Calculated properties

Q: What does ωB97M-V//ωB97X-D3(BJ) give for the gas-phase dissociation BCpCl2⁻ → BCl2 + Cp⁻ (remark: not checked against measurements)?
A: The 0 K dissociation energy is 2.73 eV.